{"compound": "Zr3TaN", "space_group": "Pm-3m", "method": "r²SCAN+SOC", "formation energy per atom [eV/atom]": -0.74}
{"compound": "Sr4SiGeO8", "space_group": "F222", "method": "r²SCAN+D3(BJ)-ATM", "formation energy per atom [eV/atom]": -3.02}
{"compound": "Sc3In2GaN6", "space_group": "P2/m", "method": "PET-OMAD-S (machine-learned potential)", "formation energy per atom [eV/atom]": -0.95}
{"compound": "In4AlSb5", "space_group": "R3m", "method": "HSE06", "formation energy per atom [eV/atom]": -0.22}
{"compound": "MoPt", "space_group": "Amm2", "method": "r²SCAN", "formation energy per atom [eV/atom]": -0.27}
{"compound": "BaNi2Sn2O7", "space_group": "I4/mmm", "method": "GGA-PBEsol", "remark": "not the ground state", "formation energy per atom [eV/atom]": -1.52}
{"compound": "YScN2", "space_group": "P3m1", "method": "optB88-vdW", "remark": "doubtful: it includes the strain energy of another functional's geometry", "formation energy per atom [eV/atom]": -2.05}
{"compound": "Sr3SiO5", "space_group": "P-43m", "method": "HSE06", "remark": "doubtful: two programs disagree under PBEsol", "formation energy per atom [eV/atom]": -3.01}
{"compound": "CdGdPtGe2", "space_group": "I-4m2", "method": "SevenNet-l3i5 (machine-learned potential)", "formation energy per atom [eV/atom]": -0.54}
{"compound": "Mg2PbS3", "space_group": "P-3m1", "method": "GGA-PBEsol", "formation energy per atom [eV/atom]": -1.13}
{"compound": "WRhCu2", "space_group": "P4/mmm", "method": "GGA-PBEsol", "formation energy per atom [eV/atom]": 0.31}
{"compound": "Pt5Tl", "space_group": "Cmmm", "method": "GGA-PBEsol", "formation energy per atom [eV/atom]": 0.00}
{"compound": "CaSc2TiO6", "space_group": "R3", "method": "GGA-PBEsol", "formation energy per atom [eV/atom]": -3.38}
{"compound": "Pb3SnS4", "space_group": "C2/m", "method": "PET-MAD-S 1.6 (machine-learned potential)", "formation energy per atom [eV/atom]": -0.63}
{"compound": "Sr2CdO3", "space_group": "P-3m1", "method": "optB88-vdW", "formation energy per atom [eV/atom]": -2.61}
{"compound": "Mg3HfTi2N6", "space_group": "C2/m", "method": "optPBE-vdW", "formation energy per atom [eV/atom]": -1.54}
{"compound": "NbRh2Al3", "space_group": "P4/mmm", "method": "GGA-PBEsol", "formation energy per atom [eV/atom]": -0.82}
{"compound": "Ga2Al2Sb3As", "space_group": "Pmm2", "method": "GGA-PBEsol", "formation energy per atom [eV/atom]": -0.15}
{"compound": "Y2SeS2", "space_group": "C2/m", "method": "WC", "remark": "doubtful: it includes the strain energy of another functional's geometry", "formation energy per atom [eV/atom]": -2.06}
{"compound": "Na2AcYS4", "space_group": "P2/m", "method": "PET-MAD-S 1.6 (machine-learned potential)", "formation energy per atom [eV/atom]": -2.12}
{"compound": "Ge3P4", "space_group": "Fd-3m", "method": "GGA-PBEsol", "formation energy per atom [eV/atom]": 0.22}
{"compound": "Ba3SiSe2S2O", "space_group": "Cm", "method": "GGA-PBEsol", "formation energy per atom [eV/atom]": -1.90}
{"compound": "SrMgPd6", "space_group": "P4/mmm", "method": "LDA", "formation energy per atom [eV/atom]": -0.39}
{"compound": "Mg4SeTe3", "space_group": "Cmmm", "method": "WC", "formation energy per atom [eV/atom]": -0.96}